DFT results

Br2NbSSe [C2/m, #12], Sb substituting for S, 1 in 6; HSE06@PBE (remark: doubtful); theoretical maximum gap around the Fermi energy: 0.942 eV
AsClLuTl [R3m, #160], 2D form, 1 layer; PBEsol+D3(BJ); theoretical energy gap: 1.73 eV
C2NbTa (110) surface [P4/mmm, #123], 4.4 Å film; rev-vdW-DF2; work function: 3.75 eV
12R-PbI2 [R-3m], sheet, 3 layers; PBE+D3(BJ); mean nearest-neighbour (NN) spacing: 3.239 Å; thickness between the outermost atoms: 17.88 Å; mean interlayer d-spacing: 7.031 Å
BGaSb2 [P3m1, #156], Zn substituting for B (site 1 of 2), 1 in 18; GGA-PBEsol; electronic DOS in a window of about ±0.4 eV centered on the Fermi energy: 0.101 states/eV per atom
HgSeTe3Zn3 [Cm, #8]; r²SCAN; average volume per atom: 28.7 Å^3/atom
beta-copper monochloride (10-10) surface, 6.6 Å film; GGA-PBE (remark: doubtful: the cells may differ in a second way, such as a distortion that only some of them made, so their differences needn't come from the stated change); surface energy per unit area: 0.03 J m-2
CdMg4ZnSe6 [P3m1]; LDA; D_calc: 4.150 g/cm3; mean nearest-neighbour (NN) spacing: 2.514 Å; a: 4.135 Å; cell parameter along the c axis: 20.24 Å; mean nearest-neighbour (NN) distance of zinc for a coordination number of 4: 2.472 Å; mean nearest-neighbour (NN) distance of magnesium for a coordination number of 4: 2.535 Å